Calculated properties

a-Si3N4 with 4.3 NH2/nm² and 4.3 NH/nm², (cyclopentadienyl)trimethoxohafnium adsorbed on a full inhibitor layer of acetylacetone (enol) (bound by Hacac + NH2* → C5H7O2* + NH3; 3.4 per nm²), 1.16 nm² cell by r2SCAN+rVV10 (remark: not checked against measurements; one patch of a glass that a learned potential made; the slab has a lower form) => energy of molecular adsorption, with negative values meaning bound -0.87 eV
Ru (0001), bare, HfCl4 adsorbed on a full inhibitor layer of C6H6 (bound by C6H6 → C6H6*; 2.5 per nm²), less one molecule per cell,, 1.57 nm² cell by rev-vdW-DF2//r2SCAN+rVV10 (remark: not checked against measurements; the inhibitors move aside, over an unknown barrier) => energy of molecular adsorption, with negative values meaning bound -2.31 eV
amorphous SiO2 surface bearing 4.1 OH groups per nm², (cyclopentadienyl)tris(dimethylamido)hafnium adsorbed on a full inhibitor layer of trimethoxy(phenyl)silane (bound by SiPh(OMe)3 + H* → SiC8H11O2* + CH4O; 2.1 per nm²), 1.45 nm² cell by ωB97M-V//r2SCAN+rVV10 (remark: not checked against measurements; one patch of a glass that a learned potential made; the slab has a lower form) => energy of molecular adsorption, with negative values meaning bound -0.87 eV
bare TiN(100), bis(ethylcyclopentadienyl)ruthenium adsorbed on a full inhibitor layer of butylamine (bound by BuNH2 → C4H10N* + ½ H2; 5.6 per nm²), 1.78 nm² cell by rev-vdW-DF2//r2SCAN+rVV10 (remark: not checked against measurements; its electronic state is in doubt) => energy of molecular adsorption, with negative values meaning bound -0.42 eV
Mo (110), bare, tricarbonyl(trimethylenemethane)ruthenium adsorbed on a full inhibitor layer of pyridine (bound by pyridine → C5H4N* + ½ H2; 4.6 per nm²), 1.54 nm² cell by rev-vdW-DF2//r2SCAN+rVV10 (remark: not checked against measurements) => energy of molecular adsorption, with negative values meaning bound -0.42 eV
bare Cu(111), pentakis(dimethylamido)tantalum adsorbed on a full inhibitor layer of acetic acid (bound by AcOH → C2H3O2* + ½ H2; 6.7 per nm²), less one molecule per cell,, 1.48 nm² cell by r2SCAN+rVV10 (remark: not checked against measurements) => energy of molecular adsorption, with negative values meaning bound -0.86 eV
amorphous HfO2 surface bearing 6.7 OH groups per nm², tetrakis(dimethylamido)hafnium adsorbed on a full inhibitor layer of acetic acid (bound by AcOH + OH* → C2H3O2* + H2O; 6.7 per nm²), 1.19 nm² cell by HSE06-D3(BJ)//r2SCAN+rVV10 (remark: not checked against measurements; one patch of a glass that a learned potential made) => energy of molecular adsorption, with negative values meaning bound -1.01 eV
W (110), bare, HfCl4 adsorbed on a full inhibitor layer of 1-hexyne (bound by BuCCH → C6H9* + ½ H2; 5.4 per nm²), less one molecule per cell,, 1.48 nm² cell by r2SCAN+rVV10 (remark: not checked against measurements) => energy of molecular adsorption, with negative values meaning bound -0.40 eV
Co (0001), bare, bis(ethylcyclopentadienyl)ruthenium adsorbed on a full inhibitor layer of acetylacetone (enol) (bound by Hacac → C5H7O2* + ½ H2; 2.7 per nm²), less one molecule per cell,, 1.47 nm² cell by r2SCAN+rVV10 (remark: not checked against measurements) => energy of molecular adsorption, with negative values meaning bound -1.01 eV
amorphous Al2O3 with 7.2 OH per nm², bis(tert-butylimido)bis(dimethylamido)molybdenum adsorbed on a full inhibitor layer of butylphosphonic acid (bound by BuPO3H2 + OH* → PC4H10O3* + H2O; 5.4 per nm²), 1.11 nm² cell by HSE06-D3(BJ)//r2SCAN+rVV10 (remark: not checked against measurements; crowded by its periodic images; one patch of a glass that a learned potential made; the reference layer relaxed to a lower form; the slab has a lower form) => energy of molecular adsorption, with negative values meaning bound -0.80 eV
amorphous MoO3 with 4.1 OH/nm² (model of the native oxide on Mo), MoCl5 adsorbed on a full inhibitor layer of ethanol (bound by EtOH + OH* → C2H5O* + H2O; 3.4 per nm²), less one molecule per cell,, 1.46 nm² cell by HSE06-D3(BJ)//r2SCAN+rVV10 (remark: not checked against measurements; one patch of a glass that a learned potential made) => energy of molecular adsorption, with negative values meaning bound -1.33 eV
hydroxylated m-ZrO2(-111) with 4.5 × 10¹⁴ bridging OH/cm², dicarbonyl(cyclopentadienyl)(ethyl)ruthenium adsorbed, 1.33 nm² cell by optB88-vdW//r2SCAN+rVV10 (remark: not checked against measurements) => energy of molecular adsorption, with negative values meaning bound -0.95 eV
Si(100)-(2×1):H with one H per dimer atom, SiH2I2 adsorbed, 1.18 nm² cell by optB88-vdW//r2SCAN+rVV10 (remark: not checked against measurements) => energy of molecular adsorption, with negative values meaning bound -0.51 eV